First-principles data

When bis(cyclopentadienyl)ruthenium adsorbed on a full inhibitor layer of acetic acid (bound by AcOH + OH* → C2H3O2* + H2O; 0.7 per nm²) on SiOCH, modeled as methylated amorphous SiO₂ with 2.8 Si-CH₃ and 1.4 OH per nm² (slab cell with a surface area of 1.45 nm²) is calculated with r²SCAN+rVV10 (remark: one patch of a glass that a learned potential made; the slab may have a lower form), the shortest distance from the molecule's H to the surface's O is 2.51 Å, the height of the precursor's Ru above the undisturbed layer's top heavy atom is 1.0 Å and the net Bader charge of the adsorbed molecule is 0.01 e.